First-principles data

C4H9N (space group P21/c), [100]–[010] shear strain: +6.75% by r2SCAN+D3(BJ) -> strain-induced change in total energy 0.679 meV per atom, σ_shear 0.395 GPa
HfPdCu (space group I4mm), ε_biax = -1.5% in the (110) plane, all other strains zero by SevenNet-l3i5 (machine-learned potential) -> strain-induced change in total energy 8.921 meV per atom, mean in-plane normal stress in the tension-positive convention -6.292 GPa
Ta2VWN4 (space group P3m1), -2.4% biaxial strain in the (0001) plane by PET-OMat-S (machine-learned potential) -> strain-induced change in total energy 28.40 meV per atom, mean in-plane normal stress in the tension-positive convention -19.20 GPa
Li2BaSiO4 (space group I-42m), +2% (100) biaxial strain by PET-OMat-S (machine-learned potential) -> strain-induced change in total energy 3.152 meV per atom, mean in-plane normal stress in the tension-positive convention 1.907 GPa
ScNiGa (space group P-62m), uniaxial strain ∥ [1-100]: +3% by PBEsol (remark: doubtful) -> strain-induced change in total energy 5.091 meV per atom
ordered Na0.5Li0.5VSe1.5S0.5 (space group C2/m), ε_biax = +3% in the (001) plane, all other strains zero by r2SCAN -> strain-induced change in total energy 15.30 meV per atom, mean in-plane normal stress in the tension-positive convention 4.372 GPa
Mg2ZnAs2 (space group Ibam), -1.5% uniaxial strain along [001] by PET-OMAD-S (machine-learned potential) -> strain-induced change in total energy 0.920 meV per atom, uniaxial stress (+ tensile, − compressive) -1.000 GPa
In2Ti2O7 (space group C2/m), +1% (001) biaxial strain by SevenNet-l3i5 (machine-learned potential) -> strain-induced change in total energy 1.510 meV per atom, mean in-plane normal stress in the tension-positive convention 1.692 GPa
TiRuSi (space group Pnma), -1% uniaxial strain along [010] by r2SCAN -> strain-induced change in total energy 0.697 meV per atom, uniaxial stress (+ tensile, − compressive) -1.452 GPa
MgZn2O3 (space group P3m1), +1.2% uniaxial strain along [11-20] by r2SCAN -> strain-induced change in total energy 0.662 meV per atom, uniaxial stress (+ tensile, − compressive) 1.480 GPa
MnFe5GeGa (space group Amm2), uniaxial strain ∥ [010]: +1% by MACE-MPA-0 (machine-learned potential) -> strain-induced change in total energy 0.627 meV per atom, uniaxial stress (+ tensile, − compressive) 1.619 GPa
TiAgGa (space group P63/mmc), +1% biaxial strain in the (0001) plane by PBEsol (remark: doubtful) -> strain-induced change in total energy 2.384 meV per atom